First-principles data

Sc4RhIn3 in P4/mmm by revTPSS (remark: the magnetic order is undecided) => magnetic moment per atom 0.00 μ_B/atom